We ran r2SCAN ΔSCF on r2SCAN+rVV10 geometries on an F atom (bonded to Xe, and to Hf of the surface) of intact adsorbed XeF2 on am-HfO2 with a surface OH concentration of 6.7 per nm² (coverage 0.84 per nm²) (remark: not checked against measurements; one small patch, and a learned potential made the glass; at best metastable, as a reacted form is lower) and found that its F 1s XPS shift due to initial-state effects, relative to Xe-bound F in XeF2 vapor is 0.74 eV.